OH-covered monoclinic HfO2(-111) (2.3 terminal OH nm⁻², 2.3 bridging OH nm⁻²), band of the Hf-O stretch of OH bonded to two Hf (mixed with the bend of OH bonded to two Hf; the higher in wavenumber of 2 such; one mode per cell) at the reacting site before the step O-HfCl3* + H2O → O-HfCl2(OH)* + HCl (earlier: HfCl4 binds at O-H and loses Cl as HCl), supercell cross-section 1.3 nm² by rev-vdW-DF2 (remark: not checked against measurements; less sure, as it couples to atoms that were held) -> infrared intensity per cell for polarization perpendicular to the surface 0.2 km/mol
AlH3(N(CH3)3) adsorbed on Al/Ir-terminated IrAl(110) precovered with 15.6 Ir per nm², cell cross-section 1.02 nm^2 by RPBE//rev-vdW-DF2 (remark: the same calculation in rev-vdW-DF2 missed its lab check on clean surfaces; a bond is so stretched that an adsorbate may be little more than its pieces; an adsorbed state may be short-lived; it may split as it lands) -> adsorption energy (negative values indicate binding) -2.92 eV
sixth transition state in the aqueous cleavage of the Si-N bond of Si(NH2)F2-NHSiH3 (a cluster model of silicon nitride) by HF with H3PO4, 3 further explicit waters, etchant at 1 mol/L, its parts already together, associative path; at this point: Si-N breaks and H transfer by B3LYP-D4/C-PCM -> Si–N distance to the leaving group 3.113 Å, imaginary frequency magnitude 66 1/cm
CuAl2 in I4/mcm, La migration by the vacancy mechanism, on Al's site, paired with a vacancy of Al, rich limits set by the pure elements or spontaneous vacancies, ignoring other compounds by RPBE on r2SCAN geometries (remark: the same calculation in r2SCAN missed its lab check; an upper bound; diffusion in real samples may be far faster) -> Q with thermal equilibrium vacancies (Cu-rich limit) 1.53 eV, Q with thermal equilibrium vacancies (Al-rich limit) 1.76 eV
(2×2) reconstruction of clean GaAs(111)B, neutral S atom on As's site, periodic surface cell, 1.66 nm² by rev-vdW-DF2//r2SCAN+rVV10 (remark: r2SCAN+rVV10 missed its lab check; includes a rearrangement of the surface; its electronic state is in doubt) -> energy of segregation to atomic layer 3 from atomic layer 5 (negative values favor segregation) -0.05 eV
reaction of aqueous OH⁻ and N(CH3)4⁺ with Si(OSiH3)2(SiH3)-H that breaks its Si-H bond (a cluster representing the native oxide on silicon), 3 more waters included explicitly, 1 mol dm⁻³ etchant with its components already associated, proceeds associatively by ωB97M-V/SMD//B3LYP-D4 (remark: this method missed its lab check) -> gas-phase electronic contribution to the activation free energy at 25 °C -22.7 kJ/mol, continuum solvation correction ΔΔG_solv to the free-energy barrier at 25 °C -6.8 kJ/mol, vibrational zero-point term in the activation Gibbs energy at T = 25 °C 2.4 kJ/mol, ΔH_therm contribution to ΔG‡(25 °C) -1.9 kJ/mol, −TΔS‡ at 25 °C 61.2 kJ/mol
Be/Hf co-substituted GaN in the layered hexagonal phase, kept flat, with cation-site fractions of 4.17% and 4.17%, respectively, fully relaxed Ga44Be2Hf2N48 supercell, one special quasi-random structure by r2SCAN+rVV10 (remark: the same calculation in HSE06 missed its lab check) -> calculated band gap (counting any defect levels) 1.89 eV
Si–N bond cleavage by H3PO4 together with H3O⁺ in the silicon nitride cluster model Si(OH)3-NHSiH3 in aqueous solution, 3 more waters included explicitly, 1 mol dm⁻³ etchant with its components already associated, proceeds associatively by ωB97M-V/SMD//B3LYP-D4 (remark: this method missed its lab check; the change with temperature is unreliable; ωB97M-V's Si-N barriers are far below those from measured etch rates) -> free energy of activation ΔG_act (80 °C, max. rise from reactants or any prior minimum) 52.6 kJ/mol, log10 of the pseudo-first-order Eyring rate constant per bond in s⁻¹ at 80 °C and 1 mol/L preassociated etchant 5.1, free energy of activation ΔG_act (160 °C, max. rise from reactants or any prior minimum) 70.6 kJ/mol, log10 of the pseudo-first-order Eyring rate constant per bond in s⁻¹ at 160 °C and 1 mol/L preassociated etchant 4.4
reaction in which HF2⁻, accompanied by NH4⁺, splits the Si–N bond of the silicon nitride model fragment Si(NHSiH3)F2-NHSiH3 in an aqueous medium, 3 more waters included explicitly, 1 mol dm⁻³ etchant with its components already associated, proceeds associatively by ωB97M-V/SMD//B3LYP-D4 (remark: this method missed its lab check) -> relative Gibbs energy of intermediate 3 (adduct, 25 °C, separated reactants = 0) -35.4 kJ/mol, Gibbs free energy of the fourth intermediate (adduct) relative to the separated reactants at 25 °C -34.1 kJ/mol, fourth transition-state free energy with respect to infinitely separated reactants (silicon–nitrogen bond cleavage, 25 °C) -22.7 kJ/mol, ΔG of the product complex vs. separated reactants (25 °C) -46.2 kJ/mol
bond-breaking step HCOOH* → HCO* + OH* on Ir(111) with a pre-adsorbed (EtCp) layer of 1.2 nm⁻², cell cross-section 1.61 nm^2 by r2SCAN+rVV10//rev-vdW-DF2 (remark: the same calculation in rev-vdW-DF2 missed its lab check on clean surfaces' barriers; the clean surface's cell may differ in width) -> ΔEa,app (covered − clean), with gas-phase reference states -0.01 eV
hexagonal La2O3, Zr_La–N_O pair, charge +3, spin 1/2, on the O site with 4 La at a mean 2.39 Å, about C1 symmetry, nucleus: O with 1 Zr at 2.14 Å and 4 La at 2.70 to 2.94 Å, 2.73 Å from the atom with the most spin by r2SCAN on HSE06 geometries (remark: in a test radical the isotropic part was over 25% off the all-electron value) -> isotropic hyperfine parameter a for ¹⁷O -7.85 MHz, electron–nuclear dipolar coupling constant T for ¹⁷O (A∥ = A_iso + 2T) -4.44 MHz
bare MgO(100), reaction MgCl2(THF)2* + 2 H* (on O) → Mg vacancy holding 2 H + MgCl2(THF)2(g) at a top Mg atom (originally bonded to 5 O), 1.41 nm² cell by ωB97M-V//r2SCAN+rVV10 (remark: not checked against measurements; a state may be metastable) -> etch product desorption energy 2.56 eV